Computed values

Tl₂LaAcSeS₃ in Pm | LAK (remark: doubtful: it includes the strain energy of another functional's geometry) | AcLaTl₂Se₄–AcLaTl₂S₄ mixing energy (P2/m endmembers as reference) -0.329 meV per atom